ordered Ga0.875Al0.125P0.375As0.625 in Cm, #8, bismuth substitutional on arsenic (site 4 of 5), 1 in every 10 substituted by r²SCAN -> unit cell dimension a 13.20 Å, cell length b 3.983 Å, lattice parameter c 13.78 Å, average bond length at the dopant site (4 nearest neighbors) 2.628 Å, per-atom volume change ΔV/V0 2.203 %
ZnS in Cm, #8, germanium substitutional on sulfur (site 4 of 5), 1 in every 20 substituted by r²SCAN -> unit cell dimension a 6.582 Å, cell length b 3.800 Å, lattice parameter c 15.93 Å, average bond length at the dopant site (4 nearest neighbors) 2.436 Å, per-atom volume change ΔV/V0 0.792 %
Zr3Rh2PdAl3 in P31m, #157, platinum substitutional on rhodium, 1 in every 6 substituted by r²SCAN -> unit cell dimension a 7.233 Å, lattice parameter c 3.454 Å, average bond length at the dopant site (9 nearest neighbors) 2.790 Å, per-atom volume change ΔV/V0 0.440 %
MoRhP in Pnma, #62 by r²SCAN -> unit cell dimension a 5.948 Å, cell length b 3.918 Å, lattice parameter c 6.978 Å
rhombohedral perovskite LaGaO3, iridium substitutional on gallium, 1 in every 8 substituted by r²SCAN -> unit cell dimension a 5.561 Å, lattice parameter c 13.33 Å, average bond length at the dopant site (6 nearest neighbors) 2.055 Å, per-atom volume change ΔV/V0 0.895 %
UBi2O6 in P-3m1, #164, antimony substitutional on bismuth, 1 in every 8 substituted by PBEsol -> unit cell dimension a 3.848 Å, lattice parameter c 9.613 Å, average bond length at the dopant site (7 nearest neighbors) 2.435 Å, per-atom volume change ΔV/V0 -0.299 %
Ti2Bi in I4/mmm, #139, tin substitutional on bismuth, 1 in every 10 substituted by r²SCAN -> unit cell dimension a 4.117 Å, lattice parameter c 14.35 Å, average bond length at the dopant site (9 nearest neighbors) 2.859 Å, per-atom volume change ΔV/V0 -0.903 %
Ag2PdO2 in C2/m by HSE06 -> unit cell dimension a 10.02 Å, cell length b 2.988 Å, lattice parameter c 5.154 Å, ρ 8.553 g/cm3, mean nearest-neighbor separation 2.113 Å, conventional unit-cell parameter β 116.9 deg
InMnF3 in C2/m by HSE06 (remark: not the ground state) -> unit cell dimension a 10.85 Å, cell length b 4.158 Å, lattice parameter c 8.457 Å, ρ 3.990 g/cm3, mean nearest-neighbor separation 2.112 Å, conventional unit-cell parameter β 98.39 deg
Eu2CoS2Te2O14 in P-1, #2 by PBEsol -> unit cell dimension a 5.327 Å, cell length b 7.797 Å, lattice parameter c 8.021 Å
B1 PbS, nickel substitutional on lead, 1 in every 16 substituted by r²SCAN -> unit cell dimension a 5.963 Å, average bond length at the dopant site (6 nearest neighbors) 2.928 Å, per-atom volume change ΔV/V0 -0.586 %
YB6 in Pm-3m, #221, magnesium substitutional on yttrium, 1 in every 8 substituted by r²SCAN -> unit cell dimension a 4.098 Å, average bond length at the dopant site (24 nearest neighbors) 3.087 Å, per-atom volume change ΔV/V0 0.690 %